Computed values

Task: estimate the r2SCAN + spin-orbit coupling result for C10H12AgAsF6N4 (C2/c).
Answer: VB spin splitting 0.00 meV, linear-in-k valence-band spin-splitting parameter 0.00 eV Å, energy separation of the spin-split conduction bands 0.00 meV and conduction-band spin-splitting constant α 0.00 eV Å

Q: What does r2SCAN + spin-orbit coupling give for CaBiO3 (C2/c)?
A: The VB spin splitting is 0.00 meV, the linear-in-k valence-band spin-splitting parameter is 0.00 eV Å, the energy separation of the spin-split conduction bands is 0.00 meV and the conduction-band spin-splitting constant α is 0.00 eV Å.

Q: What does r2SCAN + spin-orbit coupling give for PdCd₂O₄ (Pbam)?
A: The VB spin splitting is 0.00 meV, the linear-in-k valence-band spin-splitting parameter is 0.00 eV Å, the energy separation of the spin-split conduction bands is 0.00 meV and the conduction-band spin-splitting constant α is 0.00 eV Å.

Task: estimate the r2SCAN + spin-orbit coupling result for Hg(SeH)Br (Cm).
Answer: VB spin splitting 0.00 meV, linear-in-k valence-band spin-splitting parameter 0.20 eV Å, energy separation of the spin-split conduction bands 0.00 meV and conduction-band spin-splitting constant α 0.28 eV Å

Q: What does r2SCAN + spin-orbit coupling give for MgAlIO6 (P-31c)?
A: The VB spin splitting is 0.00 meV, the linear-in-k valence-band spin-splitting parameter is 0.00 eV Å, the energy separation of the spin-split conduction bands is 0.00 meV and the conduction-band spin-splitting constant α is 0.00 eV Å.

Q: What does r2SCAN + spin-orbit coupling give for Cs₄V₂O₁₉S₄ (P1̄)?
A: The VB spin splitting is 0.00 meV, the linear-in-k valence-band spin-splitting parameter is 0.00 eV Å, the energy separation of the spin-split conduction bands is 0.00 meV and the conduction-band spin-splitting constant α is 0.00 eV Å.

Task: estimate the r2SCAN + spin-orbit coupling result for CdMgK₂As₂ (P4̄m2).
Answer: VB spin splitting 0.00 meV and energy separation of the spin-split conduction bands 0.00 meV

Task: estimate the r2SCAN + spin-orbit coupling result for SnAg₂BaTe₃S (P1).
Answer: VB spin splitting 45 meV, linear-in-k valence-band spin-splitting parameter 0.57 eV Å, energy separation of the spin-split conduction bands 23 meV and conduction-band spin-splitting constant α 0.62 eV Å

Q: What does r2SCAN + spin-orbit coupling give for C₁₅H₁₄BrNO₃ (P1̄)?
A: The VB spin splitting is 0.00 meV, the linear-in-k valence-band spin-splitting parameter is 0.00 eV Å, the energy separation of the spin-split conduction bands is 0.00 meV and the conduction-band spin-splitting constant α is 0.00 eV Å.

Task: estimate the r2SCAN + spin-orbit coupling result for RbLuS2 (R-3m).
Answer: VB spin splitting 0.00 meV, linear-in-k valence-band spin-splitting parameter 0.00 eV Å, energy separation of the spin-split conduction bands 0.00 meV and conduction-band spin-splitting constant α 0.00 eV Å

Task: estimate the r2SCAN + spin-orbit coupling result for tungsten dichloride dioxide (Pmc2₁).
Answer: VB spin splitting 0.00 meV, energy separation of the spin-split conduction bands 84 meV and conduction-band spin-splitting constant α 0.66 eV Å

Q: What does r2SCAN + spin-orbit coupling give for Cs₃HSe₂O₈ (C2/m)?
A: The VB spin splitting is 0.00 meV, the linear-in-k valence-band spin-splitting parameter is 0.00 eV Å, the energy separation of the spin-split conduction bands is 0.00 meV and the conduction-band spin-splitting constant α is 0.00 eV Å.

Task: estimate the r2SCAN + spin-orbit coupling result for C₁₂H₁₂N₄O₈P₂Zn₂ (P2₁/c).
Answer: VB spin splitting 0.00 meV, linear-in-k valence-band spin-splitting parameter 0.00 eV Å, energy separation of the spin-split conduction bands 0.00 meV and conduction-band spin-splitting constant α 0.00 eV Å

Task: estimate the r2SCAN + spin-orbit coupling result for NbYRa₂O₆ (Fm3̄m).
Answer: VB spin splitting 0.00 meV, linear-in-k valence-band spin-splitting parameter 0.00 eV Å, energy separation of the spin-split conduction bands 0.00 meV and conduction-band spin-splitting constant α 0.00 eV Å

Task: estimate the r2SCAN + spin-orbit coupling result for K2ZnSnTe4 (I-42m).
Answer: VB spin splitting 38 meV, energy separation of the spin-split conduction bands 3 meV and conduction-band spin-splitting constant α 0.14 eV Å

Task: estimate the r2SCAN + spin-orbit coupling result for Rb₄H₂ClF (P2/m).
Answer: VB spin splitting 0.00 meV, linear-in-k valence-band spin-splitting parameter 0.00 eV Å, energy separation of the spin-split conduction bands 0.00 meV and conduction-band spin-splitting constant α 0.00 eV Å

Task: estimate the r2SCAN + spin-orbit coupling result for K₂Cd(SeO₄)₂·2H₂O (P1̄).
Answer: VB spin splitting 0.00 meV, linear-in-k valence-band spin-splitting parameter 0.00 eV Å, energy separation of the spin-split conduction bands 0.00 meV and conduction-band spin-splitting constant α 0.00 eV Å

Task: estimate the r2SCAN + spin-orbit coupling result for C₁₂H₁₀CdN₂O₈ (P2/c).
Answer: VB spin splitting 0.00 meV, linear-in-k valence-band spin-splitting parameter 0.00 eV Å, energy separation of the spin-split conduction bands 0.00 meV and conduction-band spin-splitting constant α 0.00 eV Å

Task: estimate the r2SCAN + spin-orbit coupling result for ScYLi₂Se₄ (P2/m).
Answer: VB spin splitting 0.00 meV, linear-in-k valence-band spin-splitting parameter 0.00 eV Å, energy separation of the spin-split conduction bands 0.00 meV and conduction-band spin-splitting constant α 0.00 eV Å

Task: estimate the r2SCAN + spin-orbit coupling result for InSr₂SbSe₅ (Cmc2₁).
Answer: VB spin splitting 12 meV, energy separation of the spin-split conduction bands 0.00 meV and conduction-band spin-splitting constant α 0.18 eV Å

Q: What does r2SCAN + spin-orbit coupling give for Cs3IBr2 (P-3m1)?
A: The VB spin splitting is 0.00 meV, the linear-in-k valence-band spin-splitting parameter is 0.00 eV Å, the energy separation of the spin-split conduction bands is 0.00 meV and the conduction-band spin-splitting constant α is 0.00 eV Å.

Task: estimate the r2SCAN + spin-orbit coupling result for UCa₃N₄ (P2/c).
Answer: VB spin splitting 0.00 meV, linear-in-k valence-band spin-splitting parameter 0.00 eV Å, energy separation of the spin-split conduction bands 0.00 meV and conduction-band spin-splitting constant α 0.00 eV Å

Task: estimate the r2SCAN + spin-orbit coupling result for Sr2AgAuO4 (C2/m).
Answer: VB spin splitting 0.00 meV, linear-in-k valence-band spin-splitting parameter 0.00 eV Å, energy separation of the spin-split conduction bands 0.00 meV and conduction-band spin-splitting constant α 0.00 eV Å

Task: estimate the r2SCAN + spin-orbit coupling result for Pa₂SrCs₂O₇ (I4/mmm).
Answer: VB spin splitting 0.00 meV, linear-in-k valence-band spin-splitting parameter 0.00 eV Å, energy separation of the spin-split conduction bands 0.00 meV and conduction-band spin-splitting constant α 0.00 eV Å